First-principles data

We ran GGA-PBE on tetragonal Cd$_{6}$S$_{3}$Se$_{2}$Te (space group #123) and found that its ΔE$_{f}$ is -0.41 eV/atom.
When trigonal Ti$_{3}$Cr$_{3}$Al$_{2}$C$_{4}$ (space group #156) is calculated with GGA-PBE, the ΔE$_{f}$ is -0.46 eV/atom.
We ran GGA-PBE on hexagonal Au$_{2}$Cu$_{2}$InAl (space group #187) and found that its ΔE$_{f}$ is -0.08 eV/atom.
When cubic boron monoarsenide is calculated with PET-OMat-S (machine-learned potential), the ΔE$_{f}$ is -0.01 eV/atom.